Calculated properties

compound, functional, remark, formation energy w.r.t. Mo(s) + HI(g) + H2(g) [eV]
MoI2 adsorbed on Si-terminated tetragonal MoSi2(112), r²SCAN+rVV10//rev-vdW-DF2, the same calculation in rev-vdW-DF2 missed its lab check, -3.73